First-principles data

Task: estimate the LAK result for Cr₅B₂Si (space group I4/mcm).
Answer: theoretical band gap 0.00 eV

Task: estimate the PBE result for BaSrZr2O6 (space group Amm2) (-1% biaxial strain in the (001) plane).
Answer: theoretical band gap 3.20 eV

Q: What does PBEsol give for MgZnGe2O6 (space group R3)?
A: The reciprocal of the direction-averaged inverse hole effective mass is 2.179 mₑ.

Task: estimate the PET-OMAD-S (machine-learned potential) result for ScRuP (space group P-62m) (-1% biaxial strain in the (0001) plane).
Answer: volume 14.4 Å^3/atom